With DFT-r2SCAN, we obtain for rhombohedral Sc12V8C19 (space group R3m, rhombohedral) a calculated Eg of 0.00 eV.
Calculations on tetragonal LuAuAl2(1 1 0) surface (space group P4/mmm, tetragonal) with DFT-PBEsol yield an E_vac − EF of 3.70 eV.